DFT results

r2SCAN+rVV10 run on AgCuHgSnTe4 (I-4), (112) surface, ending in Te over 3 Te finished: electron work function = 5.7 eV
r2SCAN with HSE06 band edges run on cubic BaF₂, Cl replacing F (Cl_F) (remark: further charges may be stable) finished: zero-phonon line for electron capture in charge state +2 = 7.02 eV, lattice relaxation energy for electron capture by the +2 charge state = 3.82 eV, mean phonon energy ħω for electron capture at q = +2 = 54 meV, lower bound to the Huang-Rhys S factor for electron capture at a centre in charge state +2 = 71.1, classical electron capture barrier for charge state +2 = 0.67 eV, E_em (radiative e⁻ capture, initial charge +2) = 3.20 eV